Simulation summary

Compound; Symmetry; System; Method; Remark; Result
AlCl3* on m-HfO2(001) fluorinated with 7.6 bridging F per nm²; -; coverage 0.95 per nm², intact; ωB97M-V//r2SCAN+rVV10; "not checked against measurements; one of several forms of this termination; the surface is metastable, as it has a lower form"; E(adsorbate/surface) − E(surface) − ½E(Al2Cl6) -1.80 eV
elementary step CCCC* → CCC* + C* on RuAl(100) with Al termination; -; -; optB88-vdW//rev-vdW-DF2; not checked against measurements; ΔE_rxn (species adsorbed separately) 1.01 eV
amorphous In-Zn mixed oxide with a molar In-to-Zn ratio of 2:1; -; "In atom (with a share of the trapped electrons; neighbours O at 2.21, 2.22, 2.25 and 2.36 Å; nearest metal Zn at 2.72 Å; 1.84 Å from the defect) at an O vacancy holding one H (charge -1; as H on metal; the missing O was bonded to 3 In and 1 Zn; nearest metals Zn at 1.8 Å, In at 1.8 Å, In at 2.2 Å, Zn at 2.9 Å and In at 3.2 Å)"; LAK on r2SCAN geometries; "such values missed their lab check, which had only other elements; a learned potential made the glass; it may ionize in a larger cell; metals trap two of the electrons, and in HSE06 such forms are almost never as stable as charge +1"; "quadrupole coupling constant C_Q of ¹¹⁵In -329 MHz; asymmetry parameter η of the electric field gradient tensor 0.81"
CuAl2; No. 140; phosphorus interstitial defect, another low site, P next to 5 Al and 2 Cu, host Al displaced off the lattice sites, 1.54 Å from the nearest ideal Al site; PBEsol on rescaled r2SCAN geometries; not checked against measurements; E − E_ref (no ZPE, ref. = most stable site in r2SCAN, with P adjacent to 4 Al) 0.03 eV
CH3C(CH3)NH adsorbed on Si-terminated TaSi2(10-12); -; -; detailed balance with unit sticking on rev-vdW-DF2; this method missed its lab check on binding energies; "desorption rate constant at 200 °C, log10(k/s⁻¹) 0.8; desorption rate constant at 300 °C, log10(k/s⁻¹) 3.9; desorption rate constant at 400 °C, log10(k/s⁻¹) 6.1"
near-interface V_O, SiO2 on the polar faces of GaN; -; 2.5 Å into the amorphous SiO2 from interface 1, the Ga face, (0001), of GaN against SiO2, at a site bonded to 2 Si; HSE06; one site in one model; "net spin magnetic moment in charge state +1 1 μ_B; shortest Si···Si separation across the vacancy, charge state +1 2.82 Å; Hirshfeld spin population of the most spin-polarized atom, Si, charge state +1 0.33 μ_B"
product-side complex on the gas-phase ligand-exchange pathway from In(CH3)3 + SiH2Cl2 to In(CH3)2Cl + SiH2ClCH3; -; singlet; ωB97X-D3(BJ); -; "entropy change from the isolated reactants at 298 K and 1 bar -162.4 J/(mol K); In–Cl bond length (additional bond between the reactants) 2.82 Å; Mayer bond index of the additional In–Cl bond joining the two reactants 0.23; overall charge on the first reactant's atoms by Hirshfeld (stockholder) partitioning 0.16 e"
clean ruthenium (0001) surface; -; "reaction Hf(MeCp)2Me(OMe) → Hf(MeCp)2(OMe)* + Me* (Hf(MeCp)2Me(OMe) = methoxo(methyl)bis(methylcyclopentadienyl)hafnium) at a full inhibitor layer of 3-hexyne (bound by hexyne → C6H9* + ½ H2; 3.2 per nm²), 1.57 nm² cell"; r2SCAN+rVV10; an unconfirmed saddle; "length of the reacting Hf–C bond in the transition-state structure 2.92 Å; length of the reacting C–Ru bond in the transition-state structure 2.35 Å"
the reaction Ta(CH3O)2N* → Ta(CH3O)N* + CH3O* on N-terminated ε-TaN(10-11); -; -; RPBE//rev-vdW-DF2; this method puts whole depositions too far uphill; ΔE_rxn (species adsorbed separately) 0.15 eV
complexation reaction [PdCl2(H2O)2] + Cl⁻ ⇌ [PdCl3(H2O)]⁻ + H2O in aqueous solution; -; -; PBE0-D3(BJ)/SMD//B3LYP-D4 with 12 explicit outer waters; "the same calculation in ωB97M-V/SMD missed its lab check; the method's mean absolute error on like measurements is 2.2 log units"; common logarithm of the equilibrium binding constant at 25 °C 1.8
[Au(C2H3O2)(H2O)3]²⁺ in aqueous solution; -; "square planar, singlet, ligand bound by 1 carboxyl O; ligand, in any protonation state: acetate"; ωB97M-V/SMD//B3LYP-D4 with 12 explicit outer waters; -; combined IAO charge of all outer-sphere H2O molecules 0.71 e
LuNi4P2; P42/mnm; r2SCAN structure; LAK + Boltzmann transport with a constant relaxation time; the same calculation in r2SCAN missed its lab check on Hall coefficients for a constant mean free path; "295 K ordinary Hall coeff. (low field, B along a, − for electrons, + for holes) 3.63 ×10⁻¹⁰ m³/C; low-field ordinary Hall coefficient RH at 295 K for B ∥ c 9.19 ×10⁻¹⁰ m³/C; ordinary Hall coefficient R0 in the weak-field limit at 295 K, averaged over directions (negative for electron-like carriers) 5.48 ×10⁻¹⁰ m³/C"
polar orthorhombic (Pca21) Hf0.5Zr0.5O2 with Y on 6.25% of the cation sites and compensating vacancies on 1.56% of the O sites; -; (001) film at +2% biaxial strain, one quasi-random Hf15Zr15Y2O63 cell, uniform polarization reversal with oxygen crossing the cation planes, through Pbcm; r2SCAN; not checked against measurements; "ΔEsw (switching barrier) 169.8 meV per formula unit; ΔE between final and initial polarization states, E_final − E_initial, with dopants kept on their original sites 4.7 meV per formula unit; ferroelectric polarization Ps along c, half of the total reversal 2P_s 71.1 μC cm⁻²"
Cl-terminated Si(001)-(2×1) under −3.0% in-plane strain; -; "reaction C (second layer) + Si (top layer) → C (top layer) + Si (second layer) (direct exchange between the top two layers; the two bonded atoms swap places directly, with no adatom or vacancy to help), 2.22 nm² cell"; r2SCAN+rVV10; not checked against measurements; ΔE_rxn 1.53 eV
cyclo[C(CCHO)CCHCHCH]_ad + O_ad → cyclo[C(CCO)CCHCHCH]_ad + OH_ad on the (211) surface of Rh; -; -; r2SCAN+rVV10//rev-vdW-DF2; "not checked against measurements; the slab's lower magnetic state isn't used"; ΔE_rxn (species adsorbed separately) -0.18 eV
hafnon (HfSiO4); -; silicon vacancy defect, charge +1, spin 3/2, about Cs symmetry, nucleus: Si with 4 O at 1.63 Å, 3.69 Å from the atom with the most spin; PBEsol on HSE06 geometries; "this charge is never the stable one; a lower, rearranged state exists; the state is in doubt; the ground state is unsure"; N↑ − N↓ in the atom's Voronoi cell 0.011 electrons